{"compound": "HfTi2C", "space_group": "Cmmm", "method": "MACE-MPA-0 (machine-learned potential)", "formation energy [eV per atom]": -0.45}
{"compound": "Mo2GeSi3", "space_group": "Cm", "method": "r2SCAN", "formation energy [eV per atom]": -0.36}
{"compound": "Cu4TiS4", "space_group": "I-42m", "method": "PET-OMat-S (machine-learned potential)", "formation energy [eV per atom]": -0.61}
{"compound": "Sr2Tl3GaP4", "space_group": "Cm", "method": "SOGGA11", "formation energy [eV per atom]": -0.49}
{"compound": "FrScSe2", "space_group": "P6_3/mmc", "method": "PBEsol", "formation energy [eV per atom]": -1.55}
{"compound": "Rb2Ra2O3", "space_group": "C2/m", "method": "r2SCAN+D4", "formation energy [eV per atom]": -1.92}
{"compound": "MgZr2N", "space_group": "R-3m", "method": "r2SCAN", "formation energy [eV per atom]": -0.98}
{"compound": "Ti2AlN", "space_group": "R-3m", "method": "r2SCAN+rVV10", "formation energy [eV per atom]": -1.27}
{"compound": "Li3H2F", "space_group": "P-3m1", "method": "r2SCAN", "formation energy [eV per atom]": -1.36}
{"compound": "SnPbYI7", "space_group": "Cm", "method": "rev-vdW-DF2", "formation energy [eV per atom]": -1.27}
{"compound": "MgScIrNi", "space_group": "F-43m", "method": "HSE06", "formation energy [eV per atom]": -0.64}
{"compound": "Lu3FeSb", "space_group": "Pm-3m", "method": "optB88-vdW", "formation energy [eV per atom]": -0.19}
{"compound": "CdAl4Sb4Se", "space_group": "R3m", "method": "HSE06", "formation energy [eV per atom]": -0.39}
{"compound": "Ta2MoSi6", "space_group": "C222", "method": "LDA", "formation energy [eV per atom]": -0.54}
{"compound": "Zr3Zn", "space_group": "Pm-3m", "method": "LDA", "formation energy [eV per atom]": -0.17}
{"compound": "CaPbTi2O6", "space_group": "P4mm", "method": "HSE06", "remark": "doubtful: it relaxed to a cell whose proportions differ from the given one's by over 8%", "formation energy [eV per atom]": -2.80}
{"compound": "Ca2AlF8", "space_group": "C2/m", "method": "LDA", "remark": "doubtful: it includes the strain energy of another functional's geometry", "formation energy [eV per atom]": -3.66}
{"compound": "Sc8SiC5", "space_group": "I-4", "method": "PBEsol", "formation energy [eV per atom]": -0.48}
{"compound": "MgCdZnO3", "space_group": "P-3m1", "method": "LDA", "remark": "doubtful: it includes the strain energy of another functional's geometry", "formation energy [eV per atom]": -1.97}
{"compound": "AuSeH", "space_group": "P-1", "method": "LDA", "remark": "doubtful: it includes the strain energy of another functional's geometry", "formation energy [eV per atom]": 0.01}
{"compound": "Cd5SSe2Te2", "space_group": "R3m", "method": "LAK", "remark": "doubtful: it includes the strain energy of another functional's geometry", "formation energy [eV per atom]": -0.52}
{"compound": "MgCd3S4", "space_group": "P3m1", "method": "r2SCAN", "formation energy [eV per atom]": -1.04}
{"compound": "TiPtCu", "space_group": "P4/nmm", "method": "vdW-DF2", "formation energy [eV per atom]": -0.59}
{"compound": "Pb2SnS2Te", "space_group": "P-3m1", "method": "PBEsol", "formation energy [eV per atom]": -0.44}